According to r2SCAN+rVV10, GeSc4Te4 (P21/m, monoclinic) has a formation energy per atom of -1.3 eV atom⁻¹.
At the r2SCAN+rVV10 level, Ba3Si2Te2 (P2/c, monoclinic) shows a formation energy per atom of -1.3 eV atom⁻¹.